1. a-InGaZnO₄ at a low density of 5.24 g/cm³, In atom (bonded to 5 O and 1 H; to 5 O without the defect; 2.12 Å from the defect) at interstitial H (charge -1; as H on metal; nearest metals In at 1.9 Å, In at 2.1 Å, Ga at 3.1 Å, Zn at 3.3 Å and Zn at 3.5 Å): LAK on r2SCAN geometries (remark: such values missed their lab check, which had only other elements; a learned potential made the glass; usually not the lowest form at this charge) C_Q(¹¹⁵In) -119 MHz